crystal  space group  method  linear dichroism in S K-edge XAS [Mb]  BSE depth of the lowest-energy S K-edge XAS peak below the CBM [eV]
ordered CdTe$_{0.2}$S$_{0.8}$  I$\bar{4}$m2  BSE on r2SCAN  0.07  -1.7
Cu$_2$MgSiS$_4$  I$\bar{4}$2m  BSE on r2SCAN  0.06  -0.8
ordered CdSe$_{0.5}$S$_{0.5}$  P3m1  BSE on r2SCAN  0.05  -1.4
zinc beryllium sulfide (Zn$_3$BeS$_4$)  R3m  BSE on r2SCAN  0.10  -0.6